Simulation summary

* Cd8TeSe4S3 (space group P3m1): PBEsol+D3 (remark: doubtful: it includes the strain energy of another functional's geometry) Cd2SeS–Cd2TeSe mixing energy (P3m1 endmembers as reference) 0.777 meV per atom